Computed values

With transition-state theory on r2SCAN+rVV10, we obtain for MoO2Br2 adsorbed on a full inhibitor layer of acetic acid (bound by AcOH → C2H3O* + O* + ½ H2; 3.9 per nm²), less one molecule per cell, on clean (110) facet of Mo (lateral cell area 1.54 nm², under 10 Pa of gas) (remark: not checked against measurements; with estimated vibrations) a log10 of the equilibrium fractional coverage by the intact molecule at 400 °C, ignoring reactions of 0.0.

Calculations on CF3COOH adsorbed on non-crystalline Si3N4 with 4.3 surface NH2 and 4.3 surface NH per square nanometer (lateral cell area 1.16 nm², under 10 Pa of gas) with transition-state theory on r2SCAN+rVV10 (remark: not checked against measurements; one patch of a glass that a learned potential made; the slab has a lower form) yield a log10 of the equilibrium fractional coverage by the intact molecule at 250 °C, ignoring reactions of -4.5.

With transition-state theory on optB88-vdW//r2SCAN+rVV10, we obtain for HfCl4 adsorbed on a full inhibitor layer of 1,3-diisopropylimidazol-2-ylidene (bound by IiPr + H* → C9H17N2*; 0.7 per nm²) on a-SiO2 with a surface OH coverage of 4.1 per nm² (lateral cell area 1.45 nm², under 10 Pa of gas) (remark: not checked against measurements; one patch of a glass that a learned potential made; the slab has a lower form; with estimated vibrations) a log10 of the equilibrium fractional coverage by the intact molecule at 250 °C, ignoring reactions of 0.0.

With transition-state theory on r2SCAN+rVV10, we obtain for butanoic acid adsorbed on amorphous Al2O3 with 7.2 OH per nm² (1.11 nm² cell, gas at 10 Pa) (remark: not checked against measurements; one patch of a glass that a learned potential made; the slab has a lower form) a log10 of the equilibrium fractional coverage by the intact molecule at 250 °C, ignoring reactions of -0.3.

Calculations on bis(cyclopentadienyl)ruthenium adsorbed on a full inhibitor layer of trimethoxy(propyl)silane (bound by Si(nPr)(OMe)3 → SiC5H13O2* + CH3O*; 1.7 per nm²) on clean TiN(100) (lateral cell area 1.78 nm², under 10 Pa of gas) with transition-state theory on optB88-vdW//r2SCAN+rVV10 (remark: not checked against measurements; with estimated vibrations) yield a log10 of the equilibrium fractional coverage by the intact molecule at 250 °C, ignoring reactions of -7.4.

With transition-state theory on rev-vdW-DF2//r2SCAN+rVV10, we obtain for HfCl4 adsorbed on a full inhibitor layer of pivalic acid (bound by tBuCOOH → C5H9O2* + ½ H2; 3.4 per nm²) on clean (111) facet of Cu (lateral cell area 1.48 nm², under 10 Pa of gas) (remark: not checked against measurements; with estimated vibrations) a log10 of the equilibrium fractional coverage by the intact molecule at 250 °C, ignoring reactions of -10.5.

Calculations on HfCl4 adsorbed on a full inhibitor layer of butyl(dimethylamino)dimethylsilane (bound by SiMe2(nBu)(NMe2) → SiC8H20N* + ½ H2; 2.0 per nm²), less one molecule per cell, on clean (110) facet of W (lateral cell area 1.48 nm², under 10 Pa of gas) with transition-state theory on optB88-vdW//r2SCAN+rVV10 (remark: not checked against measurements; it binds more strongly between the inhibitors; with estimated vibrations) yield a log10 of the equilibrium fractional coverage by the intact molecule at 250 °C, ignoring reactions of -6.6.

Calculations on tricarbonyl(trimethylenemethane)ruthenium adsorbed on a full inhibitor layer of 3-hexyne (bound by hexyne + H* → C6H11*; 2.8 per nm²) on Cu2O(100) with a bridging OH density of 5.6 nm⁻², as a model of the native oxide on Cu (lateral cell area 1.43 nm², under 10 Pa of gas) with transition-state theory on rev-vdW-DF2//r2SCAN+rVV10 (remark: not checked against measurements; with estimated vibrations) yield a log10 of the equilibrium fractional coverage by the intact molecule at 250 °C, ignoring reactions of -10.5.

Calculations on H2 adsorbed on AlN(0001), with NH2 on three in four of the top Al atoms and NH3 on the rest, carrying the product of Mo(CO)6 → Mo(CO)5* + CO (lateral cell area 1.00 nm², under 10 Pa of gas) with transition-state theory on rev-vdW-DF2//r2SCAN+rVV10 (remark: not checked against measurements; the polar slab has an unscreened field) yield a log10 of the equilibrium fractional coverage by the intact molecule at 250 °C, ignoring reactions of -6.7.

With transition-state theory on optB88-vdW//r2SCAN+rVV10, we obtain for MoO2Cl2 adsorbed on a full inhibitor layer of acetylacetone (enol) (bound by Hacac → C5H7O2* + H*; 2.6 per nm²) on bare (001) face of TiSi2 in the C54 structure (Strukturbericht notation) (lateral cell area 1.57 nm², under 10 Pa of gas) (remark: not checked against measurements; the adsorbed precursor is ionized, so this holds only at about one per cell; the slab has a lower form; with estimated vibrations) a log10 of the equilibrium fractional coverage by the intact molecule at 400 °C, ignoring reactions of -5.1.

With transition-state theory on r2SCAN+rVV10, we obtain for tricarbonyl(trimethylenemethane)ruthenium adsorbed on a full inhibitor layer of ethanol (bound by EtOH + OH* → C2H5O* + H2O; 4.1 per nm²) on amorphous TiO2 with 4.1 OH per nm² (1.46 nm² cell, gas at 10 Pa) (remark: not checked against measurements; one patch of a glass that a learned potential made; with estimated vibrations) a log10 of the equilibrium fractional coverage by the intact molecule at 250 °C, ignoring reactions of -7.7.

With transition-state theory on optB88-vdW//r2SCAN+rVV10, we obtain for MoO2Cl2 adsorbed on a full inhibitor layer of acetic acid (bound by AcOH + OH* → C2H3O2* + H2O; 6.7 per nm²) on a-HfO2 with a surface OH coverage of 6.7 per nm² (lateral cell area 1.19 nm², under 10 Pa of gas) (remark: not checked against measurements; one patch of a glass that a learned potential made; with estimated vibrations) a log10 of the equilibrium fractional coverage by the intact molecule at 400 °C, ignoring reactions of -6.1.

Calculations on tetrakis(dimethylamido)hafnium adsorbed on a full inhibitor layer of chlorotrimethylsilane (bound by SiMe3Cl → SiC3H8Cl* + ½ H2; 1.9 per nm²), less one molecule per cell, on clean (0001) facet of Ru (lateral cell area 1.57 nm², under 10 Pa of gas) with transition-state theory on optB88-vdW//r2SCAN+rVV10 (remark: not checked against measurements; the inhibitors move aside, over an unknown barrier; the reference layer relaxed to a lower form; with estimated vibrations) yield a log10 of the equilibrium fractional coverage by the intact molecule at 250 °C, ignoring reactions of -2.2.

Calculations on SiHCl3 adsorbed on silicon (100) surface, 2×1 dimer reconstruction, with one chlorine atom on each dimer atom (lateral cell area 1.18 nm², under 10 Pa of gas) with transition-state theory on ωB97M-V//r2SCAN+rVV10 (remark: not checked against measurements) yield a log10 of the equilibrium fractional coverage by the intact molecule at 250 °C, ignoring reactions of -9.7.

With transition-state theory on rev-vdW-DF2//r2SCAN+rVV10, we obtain for MoCl5 adsorbed on a full inhibitor layer of 3-hexyne (bound by hexyne → C6H9* + ½ H2; 3.0 per nm²), less one molecule per cell, on bare Pt(111) (1.67 nm² cell, gas at 10 Pa) (remark: not checked against measurements; with estimated vibrations) a log10 of the equilibrium fractional coverage by the intact molecule at 400 °C, ignoring reactions of -3.2.

With transition-state theory on HSE06-D3(BJ)//r2SCAN+rVV10, we obtain for MoOF4 adsorbed on a-WO3 with 4.1 OH/nm² (W native oxide model) (lateral cell area 1.46 nm², under 10 Pa of gas) (remark: not checked against measurements; one patch of a glass that a learned potential made) a log10 of the equilibrium fractional coverage by the intact molecule at 250 °C, ignoring reactions of -4.4.

With transition-state theory on HSE06-D3(BJ)//r2SCAN+rVV10, we obtain for Mo(CO)6 adsorbed on a-Ta2O5 with a surface OH coverage of 4.7 per nm² (lateral cell area 1.27 nm², under 10 Pa of gas) (remark: not checked against measurements; one patch of a glass that a learned potential made; the slab has a lower form) a log10 of the equilibrium fractional coverage by the intact molecule at 250 °C, ignoring reactions of -4.6.

Calculations on HfCl4 adsorbed on a full inhibitor layer of (dimethylamino)trimethylsilane (bound by SiMe3(NMe2) + H* → SiC3H9* + C2H7N; 2.7 per nm²), less one molecule per cell, on amorphous MoO3 with 4.1 × 10¹⁴ OH/cm² (model of Mo native oxide) (lateral cell area 1.46 nm², under 10 Pa of gas) with transition-state theory on optB88-vdW//r2SCAN+rVV10 (remark: not checked against measurements; one patch of a glass that a learned potential made; with estimated vibrations) yield a log10 of the equilibrium fractional coverage by the intact molecule at 250 °C, ignoring reactions of -1.2.